First-principles data

Ni3Sn2Sb2 (space group C2/m)
functional: PET-OMat-S (machine-learned potential)
formation energy from the elements: -0.2 eV per atom

Na3CuCl4 (space group P-43m)
functional: PW91
formation energy from the elements: -1.6 eV per atom

Co3Ni2Si10 (space group C2/m), -3% uniaxial deformation along [100]
functional: r²SCAN
a: 12.12 Å
unit-cell edge length b: 3.784 Å
c: 9.213 Å
ρ: 5.125 g/cc
nearest-neighbor distance averaged over all atoms: 2.269 Å
minimum distance from Co to its nearest neighbors: 2.256 Å

La2ZnPbSi2 (space group Imm2), on the lattice of La2HgPbSi2
functional: GGA-PBEsol
nearest-neighbor distance averaged over all atoms: 2.738 Å
mean distance between the zinc site and the 3 closest atoms: 2.410 Å